{"compound": "gaseous InH3(C2H4)", "system": "name: (ethylene)trihydridoindium", "method": "ωB97X-D3(BJ)", "Hirshfeld charge on the In atom [e]": 0.33, "Hirshfeld charge on each lone H on the central In [e]": -0.16, "Hirshfeld charge on the ethylene ligand [e]": 0.14}
{"compound": "gaseous InMe(dmae)⁻", "system": "singlet, anion of: (2-dimethylaminoethoxo)(methyl)indium", "method": "ωB97X-D3(BJ)", "Hirshfeld charge on the In atom [e]": -0.06, "Hirshfeld charge on the methyl ligand [e]": -0.41, "Hirshfeld charge on the 2-dimethylaminoethoxo ligand [e]": -0.52}
{"compound": "gaseous InCl(OH)2⁺", "system": "doublet, cation of: chlorodihydroxoindium", "method": "ωB97X-D3(BJ)", "Hirshfeld charge on the In atom [e]": 0.95, "Hirshfeld charge on the Cl atom [e]": -0.06, "least positive Hirshfeld charge on one hydroxo ligand [e]": -0.15, "most positive Hirshfeld charge on one hydroxo ligand [e]": 0.26, "Hirshfeld spin population on the In atom": 0.02, "Hirshfeld spin population on the Cl atom": 0.00}
{"compound": "gaseous InCl2(OCH2CF3)", "system": "name: dichloro(2,2,2-trifluoroethoxo)indium", "method": "ωB97X-D3(BJ)", "Hirshfeld charge on the In atom [e]": 0.68, "least positive Hirshfeld charge on one Cl atom [e]": -0.24, "most positive Hirshfeld charge on one Cl atom [e]": -0.22, "Hirshfeld charge on the 2,2,2-trifluoroethoxo ligand [e]": -0.22}
{"compound": "gaseous InH2(NH2)⁻", "system": "doublet, anion of: amidodihydridoindium", "method": "ωB97X-D3(BJ)", "Hirshfeld charge on the In atom [e]": -0.13, "Hirshfeld charge on each lone H on the central In [e]": -0.23, "Hirshfeld charge on the amido ligand [e]": -0.40, "Hirshfeld spin population on the In atom": 0.77, "Hirshfeld spin population on each lone H on the central In": 0.06, "Hirshfeld spin population on the amido ligand": 0.10}
{"compound": "gaseous InCl2Br", "system": "name: bromodichloroindium", "method": "ωB97X-D3(BJ)", "Hirshfeld charge on the In atom [e]": 0.63, "Hirshfeld charge on each Cl atom [e]": -0.23, "Hirshfeld charge on the Br atom [e]": -0.17}
{"compound": "gaseous InF2Br⁺", "system": "doublet, cation of: bromodifluoroindium", "method": "ωB97X-D3(BJ)", "Hirshfeld charge on the In atom [e]": 1.07, "Hirshfeld charge on each F atom [e]": -0.25, "Hirshfeld charge on the Br atom [e]": 0.42, "Hirshfeld spin population on the In atom": 0.02, "Hirshfeld spin population on each F atom": 0.00, "Hirshfeld spin population on the Br atom": 0.98}
{"compound": "gaseous InClI", "system": "name: chloroiodoindium", "method": "ωB97X-D3(BJ)", "Hirshfeld charge on the In atom [e]": 0.43, "Hirshfeld charge on the Cl atom [e]": -0.28, "Hirshfeld charge on the I atom [e]": -0.16, "Hirshfeld spin population on the In atom": 0.62, "Hirshfeld spin population on the Cl atom": 0.14, "Hirshfeld spin population on the I atom": 0.24}
{"compound": "gaseous InH2(OH2)⁻", "system": "singlet, in loosely held pieces, anion of: aquadihydridoindium", "method": "ωB97X-D3(BJ)", "Hirshfeld charge on the In atom [e]": -0.29}
{"compound": "gaseous InCl3(py)⁻", "system": "doublet, anion of: trichloro(pyridine)indium", "method": "ωB97X-D3(BJ)", "Hirshfeld charge on the In atom [e]": 0.55, "Hirshfeld charge on each Cl atom [e]": -0.35, "Hirshfeld charge on the pyridine ligand [e]": -0.48, "Hirshfeld spin population on the In atom": 0.02, "Hirshfeld spin population on each Cl atom": 0.00, "Hirshfeld spin population on the pyridine ligand": 0.98}
{"compound": "gaseous InCl2(NMe2)", "system": "name: dichloro(dimethylamido)indium", "method": "ωB97X-D3(BJ)", "Hirshfeld charge on the In atom [e]": 0.67, "Hirshfeld charge on each Cl atom [e]": -0.25, "Hirshfeld charge on the dimethylamido ligand [e]": -0.16}
{"compound": "gaseous InMe2(O2CH)", "system": "name: (formato)dimethylindium", "method": "ωB97X-D3(BJ)", "Hirshfeld charge on the In atom [e]": 0.65, "Hirshfeld charge on each methyl ligand [e]": -0.15, "Hirshfeld charge on the formato ligand [e]": -0.35}
{"compound": "gaseous In(OAc)2⁺", "system": "singlet, cation of: bis(acetato)indium", "method": "ωB97X-D3(BJ)", "Hirshfeld charge on the In atom [e]": 1.03, "Hirshfeld charge on each acetato ligand [e]": -0.02}
{"compound": "gaseous InBr2I⁻", "system": "doublet, anion of: dibromoiodoindium", "method": "ωB97X-D3(BJ)", "Hirshfeld charge on the In atom [e]": 0.17, "Hirshfeld charge on each Br atom [e]": -0.40, "Hirshfeld charge on the I atom [e]": -0.37, "Hirshfeld spin population on the In atom": 0.61, "Hirshfeld spin population on each Br atom": 0.12, "Hirshfeld spin population on the I atom": 0.15}
{"compound": "gaseous InMe(NH2)2⁻", "system": "doublet, anion of: diamido(methyl)indium", "method": "ωB97X-D3(BJ)", "Hirshfeld charge on the In atom [e]": 0.13, "Hirshfeld charge on the methyl ligand [e]": -0.34, "Hirshfeld charge on each amido ligand [e]": -0.40, "Hirshfeld spin population on the In atom": 0.69, "Hirshfeld spin population on the methyl ligand": 0.12, "Hirshfeld spin population on each amido ligand": 0.09}
{"compound": "gaseous InMe(iBu)", "system": "name: isobutyl(methyl)indium", "method": "ωB97X-D3(BJ)", "Hirshfeld charge on the In atom [e]": 0.34, "Hirshfeld charge on the methyl ligand [e]": -0.20, "Hirshfeld charge on the isobutyl ligand [e]": -0.14, "Hirshfeld spin population on the In atom": 0.71, "Hirshfeld spin population on the methyl ligand": 0.13, "Hirshfeld spin population on the isobutyl ligand": 0.16}
{"compound": "gaseous InHF", "system": "name: fluorohydridoindium", "method": "ωB97X-D3(BJ)", "Hirshfeld charge on the In atom [e]": 0.49, "Hirshfeld charge on the H atom [e]": -0.10, "Hirshfeld charge on the F atom [e]": -0.39, "Hirshfeld spin population on the In atom": 0.71, "Hirshfeld spin population on the H atom": 0.22, "Hirshfeld spin population on the F atom": 0.07}
{"compound": "gaseous InMe2(CF3)⁻", "system": "doublet, anion of: dimethyl(trifluoromethyl)indium", "method": "ωB97X-D3(BJ)", "Hirshfeld charge on the In atom [e]": 0.13, "Hirshfeld charge on each methyl ligand [e]": -0.33, "Hirshfeld charge on the trifluoromethyl ligand [e]": -0.48, "Hirshfeld spin population on the In atom": 0.74, "Hirshfeld spin population on each methyl ligand": 0.1, "Hirshfeld spin population on the trifluoromethyl ligand": 0.07}
{"compound": "gaseous InMe2(NCO)⁻", "system": "doublet, anion of: (isocyanato)dimethylindium", "method": "ωB97X-D3(BJ)", "Hirshfeld charge on the In atom [e]": 0.24, "Hirshfeld charge on each methyl ligand [e]": -0.32, "Hirshfeld charge on the isocyanato ligand [e]": -0.61, "Hirshfeld spin population on the In atom": 0.72, "Hirshfeld spin population on each methyl ligand": 0.11, "Hirshfeld spin population on the isocyanato ligand": 0.06}
{"compound": "gaseous In(OH)⁻", "system": "doublet, anion of: hydroxoindium", "method": "ωB97X-D3(BJ)", "remark": "more diffuse functions might bind the anion more", "Hirshfeld charge on the In atom [e]": -0.54, "Hirshfeld charge on the hydroxo ligand [e]": -0.46, "Hirshfeld spin population on the In atom": 0.95, "Hirshfeld spin population on the hydroxo ligand": 0.04}
{"compound": "gaseous InH2(NH3)⁺", "system": "singlet, cation of: amminedihydridoindium", "method": "ωB97X-D3(BJ)", "Hirshfeld charge on the In atom [e]": 0.78, "Hirshfeld charge on each lone H on the central In [e]": -0.06, "Hirshfeld charge on the ammine ligand [e]": 0.35}
{"compound": "gaseous InMe2(SMe)⁺", "system": "doublet, cation of: (methanethiolato)dimethylindium", "method": "ωB97X-D3(BJ)", "Hirshfeld charge on the In atom [e]": 0.73, "Hirshfeld charge on each methyl ligand [e]": -0.04, "Hirshfeld charge on the methanethiolato ligand [e]": 0.36, "Hirshfeld spin population on the In atom": 0.03, "Hirshfeld spin population on each methyl ligand": 0, "Hirshfeld spin population on the methanethiolato ligand": 0.97}
{"compound": "gaseous In(OAc)3⁻", "system": "doublet, anion of: tris(acetato)indium", "method": "ωB97X-D3(BJ)", "Hirshfeld charge on the In atom [e]": 0.52, "Hirshfeld charge on each acetato ligand [e]": -0.51, "Hirshfeld spin population on the In atom": 0.70, "Hirshfeld spin population on each acetato ligand": 0.10}
{"compound": "gaseous InH(NH2)⁻", "system": "singlet, anion of: amidohydridoindium", "method": "ωB97X-D3(BJ)", "remark": "a structure keeps a stray imaginary mode", "Hirshfeld charge on the In atom [e]": -0.28, "Hirshfeld charge on the lone H on the central In [e]": -0.29, "Hirshfeld charge on the amido ligand [e]": -0.43}